Simulation summary

| Crystal | System | Method | Remark | Result |
|---|---|---|---|---|
| gaseous B | name: boron atom | ωB97M-V//ωB97X-D3(BJ) | not checked against measurements | AIE 8.25 eV |
| gaseous GaH2(NEtMe) | name: (ethylmethylamido)dihydridogallium | CCSD(T)//ωB97X-D3(BJ) | not checked against measurements | AIE 7.92 eV |
| gaseous ReO2 | name: rhenium dioxide | CCSD(T)//ωB97X-D3(BJ) | not checked against measurements; a ground state's spin is unsure | AIE 9.18 eV |
| gaseous AlH2(NiPr2) | name: (diisopropylamido)dihydridoaluminium | PBE0-D3(BJ)//ωB97X-D3(BJ) | not checked against measurements | AIE 7.41 eV |
| gaseous GeCl4(NH3) | name: amminetetrachlorogermanium | B2GP-PLYP-D3(BJ)//ωB97X-D3(BJ) | not checked against measurements; DFT may falsely share the charge between the ion's pieces | IE_ad (cation made up of loosely associated fragments) 9.52 eV |
| gaseous NH | name: imidogen | PBE0-D3(BJ)//ωB97X-D3(BJ) | a ground state's spin is unsure | AIE 13.70 eV |
| gaseous BMe2(NEtMe) | name: (ethylmethylamino)dimethylborane | PBE0-D3(BJ)//ωB97X-D3(BJ) | not checked against measurements | AIE 8.11 eV |
| gaseous RuCp2 | name: bis(cyclopentadienyl)ruthenium | r2SCAN-D4//ωB97X-D3(BJ) | not checked against measurements | AIE 7.13 eV |